Crystal & Case & Functional & Remark & Result \\
\hline
underdense amorphous InGaZnO$_4$ of density 5.53 g/cm³ & In atom (bonded to 6 O; 2.72 Å from the defect) at interstitial H (charge +1; as a hydroxyl; nearest metals Zn at 2.4 Å, In at 2.6 Å, In at 2.7 Å, Ga at 2.9 Å and In at 3.4 Å) & HSE06 on r2SCAN geometries & such values missed their lab check, which had only other elements; a learned potential made the glass; includes a lasting rearrangement of the glass & quadrupole coupling C_Q of ¹¹⁵In 315 MHz \\
amorphous In-Ga-Zn-O (In:Ga:Zn = 10:1:1) & In atom (bonded to 5 O; to 6 O without the defect; 2.33 Å from the defect) at an O vacancy holding one H (charge +1; as H on metal; the missing O was bonded to 3 In; nearest metals In at 2.0 Å, In at 2.3 Å, In at 2.4 Å, In at 3.1 Å and In at 3.6 Å) & HSE06 on r2SCAN geometries & such values missed their lab check, which had only other elements; a learned potential made the glass & quadrupole coupling C_Q of ¹¹⁵In 365 MHz \\
amorphous In-Ga-Zn-O (In:Ga:Zn = 2:2:1) & In atom (bonded to 5 O at 2.08 to 2.15 Å), quenched sample no. 8, free of defects & r²SCAN & such values missed their lab check, which had only other elements; a learned potential made the glass & quadrupole coupling C_Q of ¹¹⁵In -109 MHz; field-gradient asymmetry η 0.35 \\
amorphous In-Ga-Zn-O (In:Ga:Zn = 2:1:1) & In atom (bonded to 6 O at 2.11 to 2.46 Å), quenched sample no. 6, free of defects & LAK on r2SCAN geometries & such values missed their lab check, which had only other elements; a learned potential made the glass & quadrupole coupling C_Q of ¹¹⁵In 220 MHz \\
amorphous In-Ga-Zn-O (In:Ga:Zn = 2:1:3) & In atom (bonded to 5 O at 2.03 to 2.19 Å), quenched sample no. 2, free of defects & HSE06 on r2SCAN geometries & such values missed their lab check, which had only other elements; a learned potential made the glass & quadrupole coupling C_Q of ¹¹⁵In -346 MHz \\
amorphous In-Ga-Zn-O (In:Ga:Zn = 3:1:1) & In atom (bonded to 5 O; 3.57 Å from the defect) at interstitial H (charge -1; as a hydroxyl; nearest metals In at 2.4 Å, In at 2.5 Å, In at 2.9 Å, Ga at 2.9 Å and Ga at 3.3 Å) & r²SCAN & such values missed their lab check, which had only other elements; a learned potential made the glass; metals trap two of the electrons, and in HSE06 such forms are almost never as stable as charge +1 & quadrupole coupling C_Q of ¹¹⁵In 148 MHz; field-gradient asymmetry η 0.57 \\
amorphous In-Ga-Zn-O (In:Ga:Zn = 1:2:1) & In atom (bonded to 5 O; to 6 O without the defect; 2.50 Å from the defect) at an O vacancy holding two H (charge +2; as one H on metal and a hydroxyl; the missing O was bonded to 2 In, 1 Ga and 1 Zn; nearest metals Zn at 2.0 Å, Ga at 2.1 Å, In at 2.5 Å, In at 2.9 Å and Ga at 3.2 Å) & LAK on r2SCAN geometries & such values missed their lab check, which had only other elements; a learned potential made the glass & quadrupole coupling C_Q of ¹¹⁵In -420 MHz \\
amorphous In-Ga-Zn-O (In:Ga:Zn = 4:2:3) & In atom (bonded to 5 O; 3.36 Å from the defect) at interstitial H (charge +1; as a hydroxyl; nearest metals Zn at 2.3 Å, Zn at 2.6 Å, Zn at 2.7 Å, In at 2.8 Å and In at 2.8 Å) & LAK on r2SCAN geometries & such values missed their lab check, which had only other elements; a learned potential made the glass; the sign means little, as η is near 1 & quadrupole coupling C_Q of ¹¹⁵In 192 MHz \\
amorphous In-Ga oxide (In:Ga = 1:1) & In atom (bonded to 5 O and 1 H; to 6 O without the defect; 2.37 Å from the defect) at an O vacancy holding one H (charge +1; as H on metal; the missing O was bonded to 4 In; nearest metals In at 2.2 Å, In at 2.3 Å, In at 2.4 Å, In at 2.5 Å and In at 3.7 Å) & HSE06 on r2SCAN geometries & such values missed their lab check, which had only other elements; a learned potential made the glass & quadrupole coupling C_Q of ¹¹⁵In 299 MHz \\
amorphous In$_2$O$_3$ & In atom (bonded to 6 O; 2.65 Å from the defect) at interstitial H (charge -1; as a hydroxyl; nearest metals In at 2.6 Å, In at 2.7 Å, In at 2.7 Å, In at 3.2 Å and In at 3.2 Å) & LAK on r2SCAN geometries & such values missed their lab check, which had only other elements; a learned potential made the glass; it may ionize in a larger cell; metals trap two of the electrons, and in HSE06 such forms are almost never as stable as charge +1; includes a lasting rearrangement of the glass & quadrupole coupling C_Q of ¹¹⁵In -215 MHz \\
amorphous In-Ga-Zn oxide (In:Ga:Zn = 3:1:2) & In atom (bonded to 5 O at 2.08 to 2.27 Å), defect-free, quenched sample 7 & HSE06 on r2SCAN geometries & such values missed their lab check, which had only other elements; a learned potential made the glass & quadrupole coupling C_Q of ¹¹⁵In -215 MHz \\
amorphous In-Ga-Zn-O (In:Ga:Zn = 2:3:1) & In atom (bonded to 6 O at 2.07 to 2.53 Å), quenched sample no. 1, free of defects & r²SCAN & such values missed their lab check, which had only other elements; a learned potential made the glass & quadrupole coupling C_Q of ¹¹⁵In -184 MHz; field-gradient asymmetry η 0.55 \\